Computed values

With r2SCAN+rVV10, we obtain for BaPd2Al3 in P6/mmm, no. 191 a K_0 of 88 GPa.
Calculations on wurtzite LiCl with TDDFT on the F centre (PBE0, in an embedded cluster) yield an average TD-DFT excitation energy of the F-center absorption band of 3.24 eV, a position of the lowest-energy component of the F-center band from time-dependent DFT of 3.22 eV and a TD-DFT splitting of the F-centre absorption band of 0.06 eV.